Calculated properties

Q: What does r2SCAN+rVV10 give for a shorted capacitor of wurtzite Ga0.67Sc0.33N (0001) between C-ended TaC(111) electrodes (8 cation planes thick, ordered alloy with zigzag chains of the rarer cation, rock-salt TaC strained to fit the film, abrupt single-domain model, at the interface that the polarization points away from) (remark: not checked against measurements)?
A: The area-normalised count of contacts from film nitrogen to electrode carbon is 10.6 per nm², the length of the shortest contact between nitrogen in the film and carbon in the electrode is 1.43 angstrom, the mean contact distance between the film's nitrogen and the electrode's carbon atoms is 1.43 angstrom, the area-normalised count of contacts from film scandium to electrode carbon is 10.6 per nm², the length of the shortest contact between scandium in the film and carbon in the electrode is 2.36 angstrom and the mean contact distance between the film's scandium and the electrode's carbon atoms is 2.37 angstrom.